GGA-PBEsol run on CsScS2 (space group P63/mmc), (11-20) surface, 9.6 Å film finished: ionization potential = 3.96 eV
BEEF-vdW run on Ti₃Sn intermetallic (space group Pm3̄m), Ge at the Sn position (Ge_Sn), substituted fraction x = 1/8 finished: electronic DOS in a window of about ±0.4 eV centered on the Fermi energy = 1.492 states/eV per atom
GGA-PBEsol run on Ba₂SO (space group Pnnm) finished: formation energy referenced to the P63/mmc phases of BaO and BaS = 104.7 meV atom⁻¹
HSE12 run on strontium tin selenide SrSn₂Se₃, slab model of the (010) surface, about 11 Å thick, orientation given in the ordered crystal's axes, with sulfur in place of the outermost selenium finished: calculated direct gap Eg,dir = 1.690 eV
GGA-PBEsol run on In₂AsSb (space group P4̄m2) finished: atomic volume = 31.4 A^3/atom
PET-MAD-S 1.6 (machine-learned potential) run on Ru₃PtAl₄ intermetallic (space group R3̄m) (remark: without LO-TO splitting) finished: maximum zone-center phonon frequency (no LO-TO splitting) = 345 cm⁻¹
HSE run on strontium lanthanum oxide SrLaO₄ (space group Cm), (010) surface plane, 4.1 Å thick film finished: electronic DOS in a window of about ±0.2 eV centered on the Fermi energy = 0.621 states/eV per atom
SOGGA11 run on In₃Al₂BAs₆ (space group Cm) finished: enthalpy of formation = -0.16 eV per atom
AM05 run on AlB₃P₄ (space group R3m), S at the P position (S_P) (site 3 of 4), substituted fraction x = 1/16 (remark: doubtful: it includes the strain energy of another functional's geometry) finished: substitutional energy = -0.55 eV
r²SCAN run on magnesium iron oxide MgFe₂O₄ (space group P2/m), Ru at the Fe position (Ru_Fe), substituted fraction x = 1/8 finished: net spin magnetization integrated over the cell = 2 μB, maximum spin magnetic moment on a single atom = 3.831 μB
HISS+SOC run on cadmium zinc telluride CdZn₃Te₄ (space group Cm), (010) surface plane, 4.4 Å thick film finished: ionization potential = 6.06 eV
GGA-PBEsol run on titanium rhodium silicide TiRh₂Si (space group I4/mmm), neutral Ti vacancy defect (Vac_Ti), 32-atom supercell, referenced to the pure elements finished: formation energy = 2.54 eV
r²SCAN run on V₃Mo intermetallic (space group Cmcm), (110) surface plane, 4.9 Å thick film finished: work function = 3.93 eV
HSE run on VAu₃ intermetallic (space group P4/nmm), (100) surface plane, 6.2 Å thick film finished: calculated band gap Eg = 0.00 eV
HSE run on zirconium lead telluride Zr₅Pb₃Te (space group P6₃/mcm), Ta at the Zr position (Ta_Zr) (8-fold site), substituted fraction x = 1/20 finished: electronic DOS in a window of about ±0.4 eV centered on the Fermi energy = 0.386 states/eV per atom
HSE run on As₂Se₃ (space group C2/m), Au at the As position (Au_As) (6-fold site), substituted fraction x = 1/12 finished: calculated max. energy gap near EF = 1.175 eV, calculated energy separation between the highest filled and lowest empty states = 1.175 eV [experiment: undoped As2Se3 (amorphous): optical gap 1.75 eV (approximate)]
GGA-PBEsol run on iridium tin germanide Ir₆SnGe (space group I4̄2m) (remark: doubtful: the cell and its end members may not have kept one structure) finished: formation energy referenced to the I4/mcm phases of Ir₃Ge and Ir₃Sn = 32.76 meV atom⁻¹
r2SCAN+D3(BJ) run on Hf2Ti2GeSi7 (space group C2), Al substituting for Ge, 1 in 4 finished: substitutional energy = 0.16 eV
HSE run on lead tin sulfide Pb₄SnS₅ (space group I4/m), (100) surface plane, 4.6 Å thick film finished: ionization potential = 4.66 eV
GGA-PBEsol run on Cd₂GeSe₄ (space group I4̄2m) finished: B0 = 29 GPa
r²SCAN run on Ba₂Pd₃AuSn₄ intermetallic (space group P4̄m2), neutral interstitial Pd (Pdᵢ), 30-atom supercell, referenced to the pure elements finished: formation energy = 0.28 eV
Hartree-Fock run on iron tantalum oxide FeTa₂O₆ (space group C2/m) finished: maximum spin magnetic moment on a single atom = 3.833 μB [experiment: FeTa2O6 (P42/mnm): ordered moment 4.08 μB (for Fe)]
r²SCAN run on vanadium molybdenum carbide VMoC (space group P3m1), Re at the Mo position (Re_Mo), 25% Re substitution finished: a-axis length = 2.963 Å, cell length c = 4.536 Å, ⟨d⟩ from the doped site to its 3 NNs = 2.091 Å, ΔV_atom/V_atom = -1.014 %
HSE run on Pd2Ni (space group C2/m), (001) surface, 11.6 Å film finished: net magnetization = 0.61 Bohr magnetons per atom